adsorbed cyclo[CH(SiH2)CHCHCHCH] on the Si-terminated TaSi2(10-12) surface | rev-vdW-DF2 | Si–C bond length in the adsorbate: 1.94 Å | largest C-C bond length inside the adsorbate: 1.55 Å